At the r2SCAN on HSE06 geometries level, the B$_{\mathrm{Si}}$–V$_{\mathrm{O}}$ center in low quartz (silicon dioxide) (charge 0, spin 1/2, about C1 symmetry, nucleus: O with 2 Si at 1.61 to 1.62 Å, 1.62 Å from the atom with the most spin, the higher in isotropic coupling's size of 2 such) (remark: in a test radical the isotropic part was over 25% off the all-electron value) shows an a$_{iso}$(¹⁷O) of -95.4 MHz and an axial component of the ¹⁷O hyperfine tensor, (A∥ − A$_{iso}$)/2 of -8.24 MHz.

According to TASK, a-Al$_{2}$O$_{3}$/a-InGa$_{3}$Zn$_{2}$O$_{8}$ interface with a nearby oxygen vacancy (1.6 Å from interface 2 in a-InGa$_{3}$Zn$_{2}$O$_{8}$, coordinated by 1 Ga and 2 Zn) (remark: one site in one model; includes a wider rearrangement of the stack; a lower structure may be missing; the same calculation in HSE06 missed its lab check) has a U_eff (q = +1) of -2.00 eV.

According to r2SCAN, crystalline germanium (Fd-3m) doped to 1.4×10²¹ cm⁻³ with substitutional thallium (3.12 atomic percent) (periodic dopants in charge state q = 0, undoped lattice parameters from r2SCAN, w/o SOC, CB edge taken as E$_{c}$(L)) (remark: the same calculation in HSE06 missed its lab check) has an absorption-edge upshift ΔE (undoped host + jellium, same hole concentration p) of 0.935 eV, an optical effective mass of the undoped host with the same number of holes in a jellium background of 0.318 mₑ and an unscreened intraband plasma energy ħω_p of the undoped host cell charged with an equal number of holes in jellium of 2.43 eV.

According to PBEsol, a rock-salt MgO supercell with 2 of its 16 Mg atoms replaced by Be (one quasi-random cell, (001) film clamped to the lattice of VN, space group P1, pseudocubic axes a ≤ b) (remark: not checked against measurements) has an a of 4.070 Å, a unit cell parameter b of 4.084 Å, a cell length c of 4.263 Å, a volume per f.u. of 17.71 Å^3 and a maximum deviation from 90° of the angles between lattice vectors of 0.5 degrees.

At the scalar-relativistic Hartree-Fock level, a neutral O atom interacting with a neutral P atom in vacuum (CM-frame energies, classical scattering off the repulsive wall of the lowest electronic state found) (remark: not checked against measurements) shows a transport cross-section σ$_{tr}$ at E = 100 eV of 2.04 Å², a transport cross-section σ$_{tr}$ at E = 300 eV of 1.14 Å², a transport cross-section σ$_{tr}$ at E = 1000 eV of 0.465 Å² and a transport cross-section σ$_{tr}$ at E = 3000 eV of 0.184 Å².

According to B2GP-PLYP-D3(BJ)//ωB97X-D3(BJ), bond scission in a free SiO(OH)$_{2}$ molecule to form SiO(OH) and OH (remark: not checked against measurements) has an energy required to break the bond at T = 0 K of 5.35 eV.

According to ωB97M-V//ωB97X-D3(BJ), gaseous Si(allyl)Me3 (name: (allyl)trimethylsilane) has a change in cation energy upon geometry optimization from the neutral structure of -0.68 eV.

According to ωB97M-V//PBE0-D3(BJ), the gas-phase reaction GeMeF3 → GeF3 + Me has a bond dissociation enthalpy at 298 K of 357.8 kJ mol⁻¹, a Δ$_{r}$G (298 K, 1 bar) of 310 kJ mol⁻¹, a Δ$_{r}$G (500 K, 1 bar) of 277 kJ mol⁻¹ and a Δ$_{r}$G (700 K, 1 bar) of 244 kJ mol⁻¹.

At the HSE06 + Boltzmann transport with a constant relaxation time level, Ba$_{3}$Ge$_{2}$N$_{2}$ [P2$_{1}$/m, #11] (r2SCAN-relaxed structure, b < a < c) (remark: the same calculation in r2SCAN missed its lab check on Hall coefficients for a constant mean free path; without dispersion, so weakly bound layers or chains may lie too far apart; a component's sign depends on the scattering that is assumed; so anisotropic that a polycrystal's value can lie far from the mean; numerically unsure, as it hardly conducts in one direction) shows a low-field ordinary Hall constant at 295 K, averaged over field directions (positive if hole-like) of -7.62 ×10⁻¹⁰ m³/C.

According to r2SCAN+rVV10//rev-vdW-DF2, Ta(CH$_{3}$)$_{3}$Cl/TaSi$_{2}$(10$\bar{1}$2) (Si-terminated) (remark: the same calculation in rev-vdW-DF2 missed its lab check; some starts fell apart, so it may be short-lived) has a ΔE$_{form}$ (ref. Ta(s), CH$_{4}$(g), HCl(g), H$_{2}$(g)) of 0.75 eV.

At the r2SCAN-D4/SMD//B3LYP-D4 level, the cleavage of the B–O bond by H$_{3}$PO$_{4}$ in water for the B(OH)$_{2}$-OB(OH)$_{2}$ cluster model of B$_{2}$O$_{3}$ (1 M etchant, 3 more waters treated explicitly, associative channel) (remark: this method missed its lab check) shows an effective activation Gibbs energy at 25 °C (maximum rise above the lowest preceding minimum, reactants included) of 39.4 kJ mol⁻¹ and a per-bond log10 TST rate (rate in s⁻¹) for 1 M etchant at T = 25 °C of 5.9.

According to PBEsol, polar orthorhombic Hf$_{0.5}$Zr$_{0.5}$O$_{2}$ (space group Pca2_1) with 6.25% of the cations replaced by Ga and 3.12% of the anions replaced by F (fully relaxed at zero stress, one Hf$_{15}$Zr$_{15}$Ga$_{2}$O$_{62}$F$_{2}$ special quasirandom structure, uniform switching path that exchanges the polar and spacer layers) (remark: the same calculation in r2SCAN+rVV10 missed its lab check; another path to the same state is lower; real films switch at far lower fields) has an intrinsic coercive field for forward switching, from the steepest slope of the energy path of 14.5 MV/cm and a theoretical intrinsic coercivity from the steepest slope of the polarization-reversal path, backward of 9.8 MV/cm.

At the LAK with a full core hole on r2SCAN geometries level, an O atom (neighbours Ga at 1.93 Å (which has 5 O), Zn at 1.98 Å (5 O), Zn at 2.00 Å (4 O), In at 2.13 Å (6 O)) in amorphous 2:1:2 indium-gallium-zinc oxide (quenched structure 2, no defects, broadening of 1 eV, energy axis shifted so the ZnO peak matches experiment) (remark: such values missed their lab check; a learned potential made the glass) shows an oxygen K-edge photoabsorption onset (defined by σ reaching 0.25 Mb) of 532.48 eV, a spectral centroid E$_{c}$ of the oxygen K-edge absorption in the range 528 to 548 eV of 538.83 eV, an O K-edge NEXAFS peak position (1st of 3) of 534.9 eV, a hν at the 2nd of 3 O K-edge absorption maxima of 537.9 eV and an energy of the 3rd of 3 absorption maxima at the oxygen K edge of 541.2 eV.

According to rev-vdW-DF2, the CH$_{3}$C(ads) layer on ZrSi$_{2}$(021) (Si-term., c < a < b) (slab area 0.92 × 10⁻¹⁴ cm² per cell) (remark: not checked against measurements) has a mean formation energy per adsorbate at 1.1 per nm², against CH$_{4}$(g) and H$_{2}$(g) of 1.46 eV, a mean formation energy per adsorbate at 2.2 per nm², against CH$_{4}$(g) and H$_{2}$(g) of 1.46 eV, a mean formation energy per adsorbate at 3.3 per nm², against CH$_{4}$(g) and H$_{2}$(g) of 1.46 eV, a mean formation energy per adsorbate at 4.4 per nm², against CH$_{4}$(g) and H$_{2}$(g) of 1.61 eV, a mean formation energy per adsorbate at 5.5 per nm², against CH$_{4}$(g) and H$_{2}$(g) of 1.74 eV and a mean formation energy per adsorbate at 6.6 per nm², against CH$_{4}$(g) and H$_{2}$(g) of 1.84 eV.

According to RPBE//rev-vdW-DF2, the reaction Si(CH3)3(OC(CF3)(CHC(CF3)(O)))* → hfac* + Si(CH3)3* on Cu(111) (hfac: hexafluoroacetylacetonate) (remark: the reactant is unbound in this method, so this means little) has an E$_{a}$ from the adsorbed reactant of 1.62 eV.

According to ωB97X-D3(BJ), the gas-phase reaction Al(CH3CH(CH3)O)(CH3)2 + Si(OH)(OSiH3)3 → Al(CH3CH(CH3)O)(CH3)(OH) + Si(CH3)(OSiH3)3 (second reactant: a molecular model of a lone silanol; surface modeled: silica) has an internuclear separation of the reacting Al–C bond in the first reactant of 1.95 Å, an Al-C Mayer BO (reacting bond, reactant 1) of 1.08, a Hirshfeld atomic charge on aluminum in reactant 1 of 0.61 e, a separation between the Si and O atoms of the second reactant's reacting bond of 1.63 Å, a Si–O Mayer bond order in the second reactant (reacting bond) of 1.34 and a Si Hirshfeld charge (reaction site, second reactant) of 0.61 e.